Calculated properties

Br3CaRb (Pnma, orthorhombic) by r²SCAN+rVV10 => elastic constant C11 39.2 GPa, elastic constant C12 14.4 GPa, elastic constant C13 20.2 GPa, elastic constant C22 42.9 GPa, elastic constant C23 15.0 GPa, elastic constant C33 26.2 GPa